Crystal; Space group; Functional; Δn; Optical index n; measured
CdAl4P4Se; R3m; r²SCANh, of the electrons alone, at long wavelengths; 0.062; 2.636; -
holmium orthovanadate (HoVO4); I4_1/a, No. 88; r²SCAN, of the electrons alone, at long wavelengths; 0.100; 2.158; -
chalcopyrite lithium indium diselenide; I-42d, No. 122; r²SCAN, of the electrons alone, at long wavelengths; 0.071; 2.317; LiInSe2 (Pna21): refractive index 2.5228 (single crystal, at 500 nm, least principal value, as-grown crystal, n_X)
ZnNiSi2O6; C2/c, No. 15; HSE06, on the structure from r²SCAN+U, of the electrons alone, at long wavelengths; 0.043; 1.745; -